According to r²SCAN+rVV10 with HSE06 band edges, ZnSnSb₂(110) [I4̄2d] on top of FeSe₂(001) [Pnnm] has a band offset VBM(ZnSnSb₂) − VBM(FeSe₂) of 0.74 eV and a band offset CBM(ZnSnSb₂) − CBM(FeSe₂) of -0.51 eV.
At the r²SCAN+rVV10 with HSE06 band edges level, KTaO₃(110) [Pm3̄m] on top of Bi₂Te₃(0001) [R3̄m] shows a band offset VBM(KTaO₃) − VBM(Bi₂Te₃) of -1.41 eV and a band offset CBM(KTaO₃) − CBM(Bi₂Te₃) of 1.94 eV.
At the r²SCAN+rVV10 with HSE06 band edges level, I4mm Pb2ZrTiO6(110) [perovskite (100)] on Pbca PdSe2(001) shows a band offset VBM(Pb₂ZrTiO₆) − VBM(PdSe₂) of -0.62 eV and a band offset CBM(Pb₂ZrTiO₆) − CBM(PdSe₂) of 1.90 eV.
At the r²SCAN+rVV10 with HSE06 band edges level, FeSe₂(101) [Pnnm] on top of IrAs₃(100) [Im3̄] shows a band offset VBM(FeSe₂) − VBM(IrAs₃) of -1.03 eV and a band offset CBM(FeSe₂) − CBM(IrAs₃) of -0.20 eV.
According to r²SCAN+rVV10 with HSE06 band edges, I-42d CdSnP2(100) on I-42d MgSiAs2(001) (remark: not checked against measurements) has a band offset VBM(CdSnP₂) − VBM(MgSiAs₂) of 0.02 eV.
According to r²SCAN+rVV10 with HSE06 band edges, Ga₂AsP(112) [P4̄m2] [zincblende (110)] on top of PbSe(110) [Fm3̄m] (remark: this method missed its lab check) has a band offset VBM(Ga₂AsP) − VBM(PbSe) of -0.08 eV and a band offset CBM(Ga₂AsP) − CBM(PbSe) of 1.52 eV.
At the r²SCAN+rVV10 with HSE06 band edges level, FeSe₂(101) [Pnnm] on top of AlP(110) [F4̄3m] shows a band offset VBM(FeSe₂) − VBM(AlP) of 0.66 eV and a band offset CBM(FeSe₂) − CBM(AlP) of -0.06 eV.
According to r²SCAN+rVV10, ZnGeP₂(101) [I4̄2d] on top of CuAlS₂(101) [I4̄2d], fit 2 (remark: this method missed its lab check) has a band offset VBM(ZnGeP₂) − VBM(CuAlS₂) of 0.30 eV and a band offset CBM(ZnGeP₂) − CBM(CuAlS₂) of -0.54 eV.
At the r²SCAN+rVV10 with HSE06 band edges level, BaMg₂Bi₂(0001) [P3̄m1] on top of AlSb(110) [F4̄3m] (remark: this method missed its lab check) shows a band offset VBM(BaMg₂Bi₂) − VBM(AlSb) of 0.58 eV.
According to r²SCAN+rVV10 with HSE06 band edges, Bi₂OS₂(001) [P4/nmm] on top of SrN₂O₆(100) [Pa3̄] has a band offset VBM(Bi₂OS₂) − VBM(SrN₂O₆) of 4.33 eV and a band offset CBM(Bi₂OS₂) − CBM(SrN₂O₆) of -0.79 eV.
According to r²SCAN+rVV10 with HSE06 band edges, ZnAs(001) [Pbca] on top of Sr₂Si(001) [Pnma] has a band offset VBM(ZnAs) − VBM(Sr₂Si) of -0.38 eV and a band offset CBM(ZnAs) − CBM(Sr₂Si) of -0.26 eV.
At the r²SCAN+rVV10 with HSE06 band edges level, ZrSe₂(0001) [P3̄m1] on top of Bi₂O₂S(110) [Pnnm] (remark: this method missed its lab check) shows a band offset VBM(ZrSe₂) − VBM(Bi₂O₂S) of -0.08 eV and a band offset CBM(ZrSe₂) − CBM(Bi₂O₂S) of -0.45 eV.
At the r²SCAN+rVV10 with HSE06 band edges level, NaO(101̄0) [P6̄2m] on top of Cu₂O(110) [Pn3̄m] shows a band offset VBM(NaO) − VBM(Cu₂O) of -1.43 eV and a band offset CBM(NaO) − CBM(Cu₂O) of 0.59 eV.
At the r²SCAN+rVV10 with HSE06 band edges level, C2221 BaNb2O6(001) on R-3m CaUO4(01-12) shows a band offset VBM(BaNb₂O₆) − VBM(CaUO₄) of 0.44 eV and a band offset CBM(BaNb₂O₆) − CBM(CaUO₄) of 1.21 eV.
At the r²SCAN+rVV10 level, AgInS₂(101) [I4̄2d] on top of CdGeAs₂(101) [I4̄2d], fit 2 (remark: this method missed its lab check) shows a band offset VBM(AgInS₂) − VBM(CdGeAs₂) of -0.24 eV and a band offset CBM(AgInS₂) − CBM(CdGeAs₂) of 0.43 eV.
At the r²SCAN+rVV10 with HSE06 band edges level, Bi₂Al₄O₉(001) [Pbam] on top of Pb₂ZrTiO₆(110) [I4mm] [perovskite (100)] (remark: this method missed its lab check) shows a band offset VBM(Bi₂Al₄O₉) − VBM(Pb₂ZrTiO₆) of -0.05 eV and a band offset CBM(Bi₂Al₄O₉) − CBM(Pb₂ZrTiO₆) of 0.65 eV.